Computed values

Measurements on unstrained LiCl (Fm-3m) find a static permittivity of 11.05 (static).
Task: estimate the DFT (PBEsol) result for LiCl (space group P63mc) (-0.8% biaxial strain in the (0001) plane).
Answer: low-frequency dielectric constant 4.5

As measured, PbTe (Fm-3m) has a static permittivity of 425 (300 K).
Task: estimate the DFT-LDA result for rock-salt lead monotelluride (remark: doubtful).
Answer: low-frequency dielectric constant 188.5

When CaO (Fm-3m) is measured, the static permittivity is 12 (NaCl type).
Task: estimate the r2SCAN+D3(BJ)-ATM result for calcia (CaO).
Answer: low-frequency dielectric constant 13.7

In experiments on unstrained Si (Fd-3m), the static permittivity is 11.8 (pure).
Q: What does DFT (PBEsol) give for hexagonal diamond elemental silicon (space group P63/mmc, No. 194) (-1.5% biaxial strain in the (0001) plane) (remark: doubtful)?
A: The low-frequency dielectric constant is 13.4.